DFT results

a collision-limit estimate on r²SCAN-D4//PBE0-D3(BJ) run on the gas-phase reaction LaCl3(OMe2) → LaCl3 + Me2O (remark: not checked against measurements) finished: upper-limit estimate of log10(k∞ / s⁻¹) at T = 200 °C = 5.9, upper-limit estimate of log10(k∞ / s⁻¹) at T = 300 °C = 8.0, upper-limit estimate of log10(k∞ / s⁻¹) at T = 400 °C = 9.5
a collision-limit estimate on CCSD(T)//PBE0-D3(BJ) run on gas-phase reaction BHCl2 → BHCl + Cl (remark: not checked against measurements) finished: upper-limit estimate of log10(k∞ / s⁻¹) at T = 200 °C = -38.4, upper-limit estimate of log10(k∞ / s⁻¹) at T = 300 °C = -28.7, upper-limit estimate of log10(k∞ / s⁻¹) at T = 400 °C = -21.9
a collision-limit estimate on ωB97M(2)//PBE0-D3(BJ) run on gas-phase reaction Bi(OSiMe3)3 → Bi(OSiMe3)2 + OSiMe3 (remark: not checked against measurements) finished: upper-limit estimate of log10(k∞ / s⁻¹) at T = 200 °C = -19.2, upper-limit estimate of log10(k∞ / s⁻¹) at T = 300 °C = -12.2, upper-limit estimate of log10(k∞ / s⁻¹) at T = 400 °C = -7.3
a collision-limit estimate on r²SCAN-D4//PBE0-D3(BJ) run on the gas-phase reaction Ga(Me-amd) → Ga + Me-amd, Me-amd: N,N'-dimethylacetamidinato (remark: not checked against measurements) finished: upper-limit estimate of log10(k∞ / s⁻¹) at T = 200 °C = -21.5, upper-limit estimate of log10(k∞ / s⁻¹) at T = 300 °C = -14.9, upper-limit estimate of log10(k∞ / s⁻¹) at T = 400 °C = -10.2
a collision-limit estimate on ωB97M-V//PBE0-D3(BJ) run on gas-phase reaction Mg(acac)2(OMe2) → Mg(acac)2 + Me2O, acac: acetylacetonato (remark: not checked against measurements) finished: upper-limit estimate of log10(k∞ / s⁻¹) at T = 200 °C = 12.6
a collision-limit estimate on ωB97M-V//PBE0-D3(BJ) run on gas-phase reaction In(allyl)Me2 → InMe2 + allyl (remark: not checked against measurements) finished: upper-limit estimate of log10(k∞ / s⁻¹) at T = 200 °C = -4.3, upper-limit estimate of log10(k∞ / s⁻¹) at T = 300 °C = -0.3, upper-limit estimate of log10(k∞ / s⁻¹) at T = 400 °C = 2.5
a collision-limit estimate on r²SCAN-D4//PBE0-D3(BJ) run on gas-phase reaction CrCl3 → CrCl2 + Cl (remark: not checked against measurements) finished: upper-limit estimate of log10(k∞ / s⁻¹) at T = 200 °C = -18.5, upper-limit estimate of log10(k∞ / s⁻¹) at T = 300 °C = -12.3, upper-limit estimate of log10(k∞ / s⁻¹) at T = 400 °C = -8.0
a collision-limit estimate on PBE0-D3(BJ) run on gas-phase reaction TaEtCl4 → TaEtCl3 + Cl (remark: not checked against measurements) finished: upper-limit estimate of log10(k∞ / s⁻¹) at T = 200 °C = -23.8, upper-limit estimate of log10(k∞ / s⁻¹) at T = 300 °C = -16.6, upper-limit estimate of log10(k∞ / s⁻¹) at T = 400 °C = -11.6
a collision-limit estimate on PBE0-D3(BJ) run on gas-phase reaction SnMe2(NMe2)2 → SnMe(NMe2)2 + Me (remark: not checked against measurements) finished: upper-limit estimate of log10(k∞ / s⁻¹) at T = 200 °C = -10.1, upper-limit estimate of log10(k∞ / s⁻¹) at T = 300 °C = -5.1, upper-limit estimate of log10(k∞ / s⁻¹) at T = 400 °C = -1.6
a collision-limit estimate on r²SCAN-D4//PBE0-D3(BJ) run on the gas-phase reaction SiEt2 → SiEt + Et (remark: not checked against measurements) finished: upper-limit estimate of log10(k∞ / s⁻¹) at T = 200 °C = -9.8, upper-limit estimate of log10(k∞ / s⁻¹) at T = 300 °C = -4.6, upper-limit estimate of log10(k∞ / s⁻¹) at T = 400 °C = -1.0
a collision-limit estimate on PBE0-D3(BJ) run on the gas-phase reaction AlMe2(CF3) → AlMe(CF3) + Me (remark: not checked against measurements) finished: upper-limit estimate of log10(k∞ / s⁻¹) at T = 200 °C = -19.4, upper-limit estimate of log10(k∞ / s⁻¹) at T = 300 °C = -12.9, upper-limit estimate of log10(k∞ / s⁻¹) at T = 400 °C = -8.4
a collision-limit estimate on PBE0-D3(BJ) run on gas-phase reaction PF2 → PF + F (remark: not checked against measurements) finished: upper-limit estimate of log10(k∞ / s⁻¹) at T = 200 °C = -37.6, upper-limit estimate of log10(k∞ / s⁻¹) at T = 300 °C = -28.2, upper-limit estimate of log10(k∞ / s⁻¹) at T = 400 °C = -21.6
a collision-limit estimate on r²SCAN-D4//PBE0-D3(BJ) run on gas-phase reaction GaBr3(C2H4) → GaBr3 + C2H4 (remark: not checked against measurements; a ligand is only loosely held) finished: upper-limit estimate of log10(k∞ / s⁻¹) at T = 200 °C = 12.7
a collision-limit estimate on PBE0-D3(BJ) run on gas-phase reaction SiF3(dmae) → SiF3 + dmae, dmae: 2-dimethylaminoethoxo (remark: not checked against measurements) finished: upper-limit estimate of log10(k∞ / s⁻¹) at T = 200 °C = -34.8, upper-limit estimate of log10(k∞ / s⁻¹) at T = 300 °C = -25.1, upper-limit estimate of log10(k∞ / s⁻¹) at T = 400 °C = -18.3
a collision-limit estimate on ωB97M-V//PBE0-D3(BJ) run on the gas-phase reaction GaF3(C2H4) → GaF3 + C2H4 (remark: not checked against measurements) finished: upper-limit estimate of log10(k∞ / s⁻¹) at T = 200 °C = 9.0, upper-limit estimate of log10(k∞ / s⁻¹) at T = 300 °C = 10.3, upper-limit estimate of log10(k∞ / s⁻¹) at T = 400 °C = 11.2
a collision-limit estimate on PBE0-D3(BJ) run on gas-phase reaction [SiH2]2 → 2 SiH2 (remark: not checked against measurements) finished: upper-limit estimate of log10(k∞ / s⁻¹) at T = 200 °C = -14.0, upper-limit estimate of log10(k∞ / s⁻¹) at T = 300 °C = -8.6, upper-limit estimate of log10(k∞ / s⁻¹) at T = 400 °C = -4.8
a collision-limit estimate on ωB97M(2)//PBE0-D3(BJ) run on the gas-phase reaction SnCl3(NMe2) → SnCl2(NMe2) + Cl (remark: not checked against measurements) finished: upper-limit estimate of log10(k∞ / s⁻¹) at T = 200 °C = -18.9, upper-limit estimate of log10(k∞ / s⁻¹) at T = 300 °C = -12.5, upper-limit estimate of log10(k∞ / s⁻¹) at T = 400 °C = -8.0
a collision-limit estimate on CCSD(T)//PBE0-D3(BJ) run on gas-phase reaction Ga(NEtMe) → Ga + NEtMe (remark: not checked against measurements) finished: upper-limit estimate of log10(k∞ / s⁻¹) at T = 200 °C = -17.2, upper-limit estimate of log10(k∞ / s⁻¹) at T = 300 °C = -11.3, upper-limit estimate of log10(k∞ / s⁻¹) at T = 400 °C = -7.1
a collision-limit estimate on PBE0-D3(BJ) run on gas-phase reaction PtF6 → PtF5 + F (remark: not checked against measurements; the functionals disagree widely; spin-orbit coupling is treated only roughly) finished: upper-limit estimate of log10(k∞ / s⁻¹) at T = 200 °C = -4.4, upper-limit estimate of log10(k∞ / s⁻¹) at T = 300 °C = -0.4, upper-limit estimate of log10(k∞ / s⁻¹) at T = 400 °C = 2.3
a collision-limit estimate on ωB97M(2)//PBE0-D3(BJ) run on gas-phase reaction BH3 → BH2 + H (remark: not checked against measurements) finished: upper-limit estimate of log10(k∞ / s⁻¹) at T = 200 °C = -31.7, upper-limit estimate of log10(k∞ / s⁻¹) at T = 300 °C = -23.2, upper-limit estimate of log10(k∞ / s⁻¹) at T = 400 °C = -17.2
a collision-limit estimate on ωB97M-V//PBE0-D3(BJ) run on gas-phase reaction RuF2 → RuF + F (remark: not checked against measurements; unsure, as CCSD(T) disagrees; spin-orbit coupling is treated only roughly) finished: upper-limit estimate of log10(k∞ / s⁻¹) at T = 200 °C = -38.6, upper-limit estimate of log10(k∞ / s⁻¹) at T = 300 °C = -29.0, upper-limit estimate of log10(k∞ / s⁻¹) at T = 400 °C = -22.2
a collision-limit estimate on PBE0-D3(BJ) run on gas-phase reaction Pt(CO)3(py) → Pt(CO)2(py) + CO, py: pyridine (remark: not checked against measurements) finished: upper-limit estimate of log10(k∞ / s⁻¹) at T = 200 °C = 9.6, upper-limit estimate of log10(k∞ / s⁻¹) at T = 300 °C = 11.0, upper-limit estimate of log10(k∞ / s⁻¹) at T = 400 °C = 12.0
a collision-limit estimate on r²SCAN-D4//PBE0-D3(BJ) run on gas-phase reaction BMe(OMe)2 → BMe(OMe) + OMe (remark: not checked against measurements) finished: upper-limit estimate of log10(k∞ / s⁻¹) at T = 200 °C = -38.4, upper-limit estimate of log10(k∞ / s⁻¹) at T = 300 °C = -28.3, upper-limit estimate of log10(k∞ / s⁻¹) at T = 400 °C = -21.3
a collision-limit estimate on ωB97M(2)//PBE0-D3(BJ) run on gas-phase reaction B(NMe2)2 → B(NMe2) + NMe2 (remark: not checked against measurements) finished: upper-limit estimate of log10(k∞ / s⁻¹) at T = 200 °C = -16.7, upper-limit estimate of log10(k∞ / s⁻¹) at T = 300 °C = -10.5, upper-limit estimate of log10(k∞ / s⁻¹) at T = 400 °C = -6.1
a collision-limit estimate on PBE0-D3(BJ) run on the gas-phase reaction AlH3(NHMe2) → AlH3 + HNMe2 (remark: not checked against measurements) finished: upper-limit estimate of log10(k∞ / s⁻¹) at T = 200 °C = 2.5, upper-limit estimate of log10(k∞ / s⁻¹) at T = 300 °C = 5.0, upper-limit estimate of log10(k∞ / s⁻¹) at T = 400 °C = 6.8
a collision-limit estimate on r²SCAN-D4//PBE0-D3(BJ) run on gas-phase reaction SnH → Sn + H (remark: not checked against measurements; spin-orbit coupling is treated only roughly) finished: upper-limit estimate of log10(k∞ / s⁻¹) at T = 200 °C = -11.7, upper-limit estimate of log10(k∞ / s⁻¹) at T = 300 °C = -7.1, upper-limit estimate of log10(k∞ / s⁻¹) at T = 400 °C = -3.9
a collision-limit estimate on ωB97M(2)//PBE0-D3(BJ) run on gas-phase reaction Ge(tBu)4 → Ge(tBu)3 + tBu (remark: not checked against measurements) finished: upper-limit estimate of log10(k∞ / s⁻¹) at T = 200 °C = -7.1, upper-limit estimate of log10(k∞ / s⁻¹) at T = 300 °C = -2.0, upper-limit estimate of log10(k∞ / s⁻¹) at T = 400 °C = 1.5
a collision-limit estimate on ωB97M(2)//PBE0-D3(BJ) run on gas-phase reaction ZnF(OH) → ZnF + OH (remark: not checked against measurements) finished: upper-limit estimate of log10(k∞ / s⁻¹) at T = 200 °C = -27.6, upper-limit estimate of log10(k∞ / s⁻¹) at T = 300 °C = -19.8, upper-limit estimate of log10(k∞ / s⁻¹) at T = 400 °C = -14.3
a collision-limit estimate on ωB97M(2)//PBE0-D3(BJ) run on the gas-phase reaction CoCl(CO)4 → CoCl(CO)3 + CO (remark: not checked against measurements; far from the other functionals; a ground state's spin is unsure) finished: upper-limit estimate of log10(k∞ / s⁻¹) at T = 200 °C = 1.4, upper-limit estimate of log10(k∞ / s⁻¹) at T = 300 °C = 4.4, upper-limit estimate of log10(k∞ / s⁻¹) at T = 400 °C = 6.6
a collision-limit estimate on r²SCAN-D4//PBE0-D3(BJ) run on gas-phase reaction GaCl(OH)2 → Ga(OH)2 + Cl (remark: not checked against measurements) finished: upper-limit estimate of log10(k∞ / s⁻¹) at T = 200 °C = -28.4, upper-limit estimate of log10(k∞ / s⁻¹) at T = 300 °C = -20.5, upper-limit estimate of log10(k∞ / s⁻¹) at T = 400 °C = -15.0
a collision-limit estimate on ωB97M-V//PBE0-D3(BJ) run on gas-phase reaction ZrH3 → ZrH2 + H (remark: not checked against measurements; a ground state's spin is unsure) finished: upper-limit estimate of log10(k∞ / s⁻¹) at T = 200 °C = -17.7, upper-limit estimate of log10(k∞ / s⁻¹) at T = 300 °C = -11.8, upper-limit estimate of log10(k∞ / s⁻¹) at T = 400 °C = -7.6
a collision-limit estimate on CCSD(T)//PBE0-D3(BJ) run on gas-phase reaction BiCl2(OtBu) → BiCl2 + OtBu (remark: not checked against measurements) finished: upper-limit estimate of log10(k∞ / s⁻¹) at T = 200 °C = -9.7, upper-limit estimate of log10(k∞ / s⁻¹) at T = 300 °C = -4.6, upper-limit estimate of log10(k∞ / s⁻¹) at T = 400 °C = -1.0